Computed values

DFT-HSE06 gives the Bi1 Fe1 O6 Pb2 (010) surface [C2/m] (d_slab = 5.7 Å) (remark: not the ground state) a conduction band minimum below the vacuum level of 4.04 eV.
DFT-PBEsol gives the (110) surface of Pb4SnS5 [I4/m] (13.1 Å film) a conduction band minimum below the vacuum level of 3.49 eV.
vdW-DF2 predicts that the (11-20) surface of Cd2ZnS2Te [P3m1] (10.4 Å film) has a conduction band minimum below the vacuum level of 4.65 eV.
r²SCAN+D3(BJ) predicts that a sheet of WMoS4 [Pc] (2 layers) (remark: doubtful) has a conduction band minimum below the vacuum level of 4.15 eV.
mTASK predicts that a neutral S vacancy (next to 2 Cu and 2 Zr) in a sheet of Cu2ZrS3 (36-atom cell) (remark: doubtful) has a conduction band minimum below the vacuum level of 4.05 eV.
DFT-r2SCAN gives the Ga1 In1 S2 (010) surface [P2_1/m] (d_slab = 11.0 Å) a conduction band minimum below the vacuum level of 3.61 eV.
r²SCAN+D3(BJ) predicts that a 2D sheet of S4 Sn1 Zr1 [P2_1/m] (2-layer slab) has a conduction band minimum below the vacuum level of 5.39 eV.
DFT-PBEsol gives the (010) surface of Li3OsO4 [C2/m] (5.8 Å film) (remark: not the ground state; doubtful: the cell isn't fully relaxed) a conduction band minimum below the vacuum level of 4.33 eV.
PBEsol+D3 gives the Mg2 S1 Se1 (110) surface [I-42d] (d_slab = 6.1 Å) a conduction band minimum below the vacuum level of 2.98 eV.
HISS+SOC gives the Mg1 Pb4 S2 Se3 (11-20) surface [R3m] (d_slab = 8.3 Å) (remark: doubtful: the cells may differ in a second way, such as a distortion that only some of them made, so their differences needn't come from the stated change) a conduction band minimum below the vacuum level of 3.52 eV.
HSE12s predicts that S-site Te (TeS) (site 2 of 3) in a sheet of Hf1 Pt2 S3 Se3 (substituted fraction x = 1/9) has a conduction band minimum below the vacuum level of 4.37 eV.
DFT-PBEsol gives a thin (11-20)-oriented layer of Bi1 Fr1 Zn1 (~9 Å thick, outermost Bi replaced by P) a conduction band minimum below the vacuum level of 2.39 eV.